When wurtzite BeS [P63mc] is calculated with DD-RSH-CAM, the calculated band gap is 5.2 eV. As measured, BeS (F-43m) has a band gap of 5.5 eV.
When trigonal ordered Sc0.25Al0.75N [#156] ((0001) biaxial strain, ε = +1%) is calculated with r2SCAN, the strain energy is 2.436 meV/atom and the average in-plane normal stress (+ tensile, − compressive) is 3.516 GPa.
We ran r2SCAN+rVV10+SOC on tetragonal Ta3Si4 (tantalum silicide) [#139] and found that its V/N is 15 Å³ per atom.
When TaHfSi [Fmmm] is calculated with PBEsol, the E_form is -0.7 eV atom⁻¹.
When rhombohedral CaHOF [#160] ((0001) biaxial strain, ε = -0.8%) is calculated with r2SCAN, the lowest Γ-point phonon frequency excluding acoustic modes (imaginary reported as negative) is 248.9 1/cm, the average high-frequency dielectric constant is 2.180 and the static refractive index n(0) averaged over directions is 1.477.
When tetragonal La2Mn2O3Te2 [#139] (in the unit cell of La2Mn2O3Se2) is calculated with PET-OMat-S (machine-learned potential) (remark: without LO-TO splitting), the highest phonon wavenumber at q = 0 (without LO–TO splitting) is 460 1/cm.
We ran HSE06 on monoclinic BaSrY2Se6 (barium strontium yttrium selenide) [#8] and found that its calculated band gap is 2.9 eV.
We ran r2SCAN on ScNi2 [Fd-3m] and found that its DOS near EF (about ±0.2 eV) is 0.685 states/eV per atom, its intraband plasma frequency ωp (isotropic average) is 3.444 eV and its orientation-averaged ρλ product is 13.95 10⁻¹⁶ Ω m².
When tetragonal Hf3ZrCN3 [#123] is calculated with MACE-MPA-0 (machine-learned potential), the lowest Γ-point phonon frequency excluding acoustic modes (imaginary reported as negative) is 90.42 1/cm.
We ran PBEsol on orthorhombic In-Cu-Au compound In2CuAu [#38] and found that its V/N is 19 Å³ per atom.
We ran r2SCAN+rVV10 on monoclinic Sc3AlGeO8 [#8] and found that its calculated direct band gap is 4.054 eV.
When rhombohedral SrMgNH [#160] is calculated with TPSS, the calculated direct band gap is 1.921 eV.